Calculated properties

compound, symmetry, case, functional, remark, result, lab value
TiZrHf2S8, P3m1, "neutral v_{S} (site 5 of 8), 36-atom supercell", r2SCAN+D3(BJ), "doubtful: the cells may be in different spin or electronic states, so their differences needn't come from the stated change", calculated largest eigenvalue gap in the neighborhood of the Fermi level 0.600 eV, -
YNiGa2, Cmcm, -, HISS, -, elastic-constant Debye temperature TD 359.8 K, -
In2O3, C2/m, -, DFT (LDA), doubtful: it includes the strain energy of another functional's geometry, formation energy -1.81 eV atom⁻¹, "In2O3 (cubic, Ia-3): formation enthalpy -925.79 kJ/mol (298.15 K)"
tetragonal TiPbO3, -, "Re_{Pb}, 1 out of 8", HISS, doubtful, calculated largest eigenvalue gap in the neighborhood of the Fermi level 1.446 eV, -
Zn2PAt, I-42d, "(110) surface, 4.2 Å film", DFT-HSE06, -, calculated min. direct gap 3.158 eV, -
TlGeSbBr6, P312, -, DFT-r2SCAN, -, calculated largest eigenvalue gap in the neighborhood of the Fermi level 2.292 eV; calculated E_gap (HOMO-LUMO) 2.292 eV, -
AlMn2Mo, -, "(110)-oriented film, approximately 8 Å thick, with Ga on the outermost Al sites", DFT-r2SCAN, doubtful, electronic DOS in a window of about ±0.2 eV centered on the Fermi energy 0.871 states/eV per atom; spin polarization P close to the Fermi level 15.06 %; largest single-site spin moment (m_max) 3.005 μ_B, -
Sc3P2, Pnma, "(010) surface, 7.5 Å film", DFT-PBEsol, -, WF 3.46 eV, -
Cu4P3Se4, P-1, -, SCAN, -, calculated largest eigenvalue gap in the neighborhood of the Fermi level 1.083 eV; calculated E_gap (HOMO-LUMO) 1.083 eV, -
Ir5Co3Ru4, C2, -, TM, doubtful: it includes the strain energy of another functional's geometry, alloy formation enthalpy from the Immm parent compounds RuCo2 and RuIr2 -3.805 meV per atom, -
SnSiGe2, Imm2, "(110) facet, 11.8-Å-thick slab passivated with hydrogen", DFT-r2SCAN, -, E_surf with the bulk solid and H2 molecules as reference states 0.313 J/m2, -
Pd2Ca3, R-3, -, HISS, -, electronic DOS in a window of about ±0.4 eV centered on the Fermi energy 0.365 states/eV per atom, -